{"formula": "Al1 In1 Sc2", "sg": "Cmcm", "xc": "DFT-PBEsol", "bulk modulus [GPa]": 77}
{"formula": "Ge1 Hf1 Zr1", "sg": "P4/nmm", "xc": "MACE-MPA-0 (machine-learned potential)", "bulk modulus [GPa]": 114}
{"formula": "S4 Te1 Zn5", "sg": "I-4m2", "xc": "DFT (LDA)", "bulk modulus [GPa]": 78}
{"formula": "Co2 Cr1", "sg": "P63/mmc", "xc": "DFT-HSE06", "bulk modulus [GPa]": 285}
{"formula": "Ca2 Sb2 Sr1", "sg": "P-3m1", "xc": "DFT-PBEsol", "bulk modulus [GPa]": 33}
{"formula": "Au1 Mn1 Rh1 Ta1", "sg": "I-4m2", "xc": "DFT-PBEsol", "bulk modulus [GPa]": 221}
{"formula": "Ag1 Br4 Li3", "sg": "I-42m", "xc": "DFT-PBEsol", "bulk modulus [GPa]": 23}
{"formula": "Ag1 Pd1 Sr2", "sg": "P4/mmm", "xc": "DFT-PBEsol", "bulk modulus [GPa]": 39}
{"formula": "K2 Rb1 Sc3 Te6", "sg": "Cm", "xc": "DFT-PBEsol", "bulk modulus [GPa]": 33}
{"formula": "Al1 Mg1 Zn1", "sg": "I4mm", "xc": "PET-MAD-S 1.6 (machine-learned potential)", "bulk modulus [GPa]": 58}
{"formula": "Cd1 Cs1 F6 Li1", "sg": "P312", "xc": "PET-MAD-S 1.6 (machine-learned potential)", "bulk modulus [GPa]": 24}
{"formula": "Sn5C4Ge", "sg": "Cm", "xc": "PET-OMAD-S (machine-learned potential)", "bulk modulus [GPa]": 105}
{"formula": "Al1 K1 Se2", "sg": "I4/mcm", "xc": "DFT-PBEsol", "bulk modulus [GPa]": 27}
{"formula": "Ir1 Sn1 Ta1", "sg": "F-43m", "xc": "PET-OMAD-S (machine-learned potential)", "bulk modulus [GPa]": 199}
{"formula": "Ga4 Ti1 V2", "sg": "I4/mmm", "xc": "SevenNet-l3i5 (machine-learned potential)", "bulk modulus [GPa]": 127}
{"formula": "Ag2 Au1 In1", "sg": "P4/mmm", "xc": "PET-OMat-S (machine-learned potential)", "bulk modulus [GPa]": 70}
{"formula": "Zr2SnS2Se4", "sg": "P3m1", "xc": "rVV10", "bulk modulus [GPa]": 36}
{"formula": "Ba1 O8 Si2 Sr2 Zn1", "sg": "P-3m1", "xc": "MACE-MPA-0 (machine-learned potential)", "bulk modulus [GPa]": 103}
{"formula": "Hf6 S1 Se5", "sg": "P-62m", "xc": "PET-MAD-S 1.6 (machine-learned potential)", "bulk modulus [GPa]": 132}
{"formula": "Al1 S2 Sn1", "sg": "R-3m", "xc": "DFT-PBEsol", "bulk modulus [GPa]": 70}
{"formula": "As1 Bi1 Ca1 O6 Sr1", "sg": "R3", "xc": "DFT-PBEsol", "bulk modulus [GPa]": 133}
{"formula": "Lu1 N4 Zr3", "sg": "Pm-3m", "xc": "PET-OMAD-S (machine-learned potential)", "bulk modulus [GPa]": 222}
{"formula": "S2 Sn1 Zn1", "sg": "P63mc", "xc": "rVV10", "bulk modulus [GPa]": 40}
{"formula": "In2 S1 Sb1", "sg": "P4/mmm", "xc": "HISS", "bulk modulus [GPa]": 66}
{"formula": "Ru1 Ti1 V1 W1", "sg": "F-43m", "xc": "DFT (LDA)", "bulk modulus [GPa]": 260}
{"formula": "Ga1 In3 Pd6 Ti2", "sg": "Cmmm", "xc": "DFT-PBEsol", "bulk modulus [GPa]": 149}
{"formula": "Mg1 Pd1 Sc1 Sn1", "sg": "F-43m", "xc": "PET-OMAD-S (machine-learned potential)", "bulk modulus [GPa]": 84}
{"formula": "Bi2 Eu3", "sg": "P-3m1", "xc": "DFT-PBEsol", "bulk modulus [GPa]": 33}
{"formula": "Ca3 F8 Hg1", "sg": "Pm-3m", "xc": "DFT (LDA)", "bulk modulus [GPa]": 105}
{"formula": "Cs2HfCl4Br2", "sg": "I4/mmm", "xc": "PET-OMAD-S (machine-learned potential)", "bulk modulus [GPa]": 11}
{"formula": "RbPBr6", "sg": "C2/m", "xc": "PET-MAD-S 1.6 (machine-learned potential)", "remark": "doubtful: it relaxed to a cell whose proportions differ from the given one's by over 8%", "bulk modulus [GPa]": 11}
{"formula": "Ag1 Ba2 Cu1 O8", "sg": "P1", "xc": "LC-ωPBE", "bulk modulus [GPa]": 59}